* LaRhZnSi2 [I-4m2]: DFT (r2SCAN) nearest-neighbour Rh–Si distance 2.47 Å, nearest-neighbour Zn–Si distance 2.47 Å, nearest-neighbour La–Si distance 3.19 Å
* PuAc$_2$O$_6$ [Pnnm, orthorhombic]: DFT (r2SCAN) nearest-neighbour Pu–O distance 1.97 Å, nearest-neighbour Ac–O distance 2.43 Å
* Au$_3$Cu$_2$Pt [C2/m, monoclinic]: DFT (r2SCAN) nearest-neighbour Pt–Cu distance 2.57 Å, nearest-neighbour Cu–Au distance 2.69 Å
* Ce$_2$Rb$_2$S$_5$ [Cmce, orthorhombic]: r2SCAN+rVV10 nearest-neighbour Ce–S distance 2.70 Å, nearest-neighbour Rb–S distance 3.29 Å
* PoCl$_3$F [C2/m, monoclinic]: r2SCAN+rVV10 nearest-neighbour Po–F distance 2.18 Å, nearest-neighbour Po–Cl distance 2.42 Å
* Cr$_3$TlO$_8$ [C2/m, monoclinic]: r2SCAN+U nearest-neighbour Cr–O distance 1.60 Å, nearest-neighbour Tl–O distance 2.85 Å
* Sn$_2$SrS$_4$ [Pnma, orthorhombic]: r2SCAN+rVV10 nearest-neighbour Sn–S distance 2.38 Å, nearest-neighbour Sr–S distance 2.93 Å
* NiY$_2$As [Amm2, orthorhombic]: DFT (r2SCAN) nearest-neighbour Ni–As distance 2.61 Å, nearest-neighbour Y–Ni distance 2.90 Å, nearest-neighbour Y–As distance 2.93 Å
* VIrGe [P-6m2]: DFT (r2SCAN) nearest-neighbour Ir–Ge distance 2.44 Å, shortest V–V bond length 2.81 Å
* Rh$_2$MnCa$_2$ [C2/c, monoclinic]: DFT (r2SCAN) nearest-neighbour Mn–Rh distance 2.50 Å, nearest-neighbour Ca–Rh distance 2.98 Å
* SrAg2Al10 [Fmmm]: DFT (r2SCAN) shortest Al–Al bond length 2.67 Å, shortest Ag–Ag bond length 2.70 Å, nearest-neighbour Ag–Al distance 2.71 Å, nearest-neighbour Sr–Al distance 3.34 Å
* HfTaSe [P4/nmm]: r2SCAN+rVV10 nearest-neighbour Hf–Se distance 2.69 Å, nearest-neighbour Ta–Se distance 2.84 Å